1. Fe3Na3Se6H2O22 (P1), close pair: PBE0 total magnetization of the cell 13 Bohr magnetons, maximum local spin moment 4.177 Bohr magnetons
2. MgBa2B2O6 (R-3m), Si_B, 12.5% Si: AM05 total magnetization of the cell 1 Bohr magnetons, maximum local spin moment 0.064 Bohr magnetons
3. CsC (Pnma), P_C (6-fold site), 1 in 16: AM05 total magnetization of the cell 1 Bohr magnetons, maximum local spin moment 0.360 Bohr magnetons
4. zincblende MgSe, Rh_Mg, 12.5% Rh: PBEsol total magnetization of the cell 2.916 Bohr magnetons, maximum local spin moment 1.588 Bohr magnetons